DFT results

With r2SCAN with HSE06's shift, we obtain for amorphous Ti₁₆Ta₈Zr₈O₆₈ (remark: a learned potential made the glass) a theoretical Tauc-plot optical bandgap of 4.23 eV and an index of refraction at 633 nm of 2.262.
With DFT-r2SCAN, we obtain for amorphous Ge33Te49S18 (remark: a learned potential made the glass) a static dielectric constant of 21.6.
With r2SCAN+rVV10, we obtain for a-SiTiOx (Si:Ti = 92:8) (remark: a learned potential made the glass) a mass per unit volume of 2.273 g/cm^3, a Young's modulus (Y) of 65.7 GPa, an average cation coordination number of 4.03, a mean bond length ⟨d⟩ of 1.637 Å and an energy of formation of -2.99 eV atom⁻¹.
With a learned potential, we obtain for amorphous Si₂₉.₄Al₄.₈O₆₅.₉ a density (d) of 2.229 g/cm^3, a number of atoms per unit volume of 66.89 atoms/nm³ and an average cation coordination number of 4.002.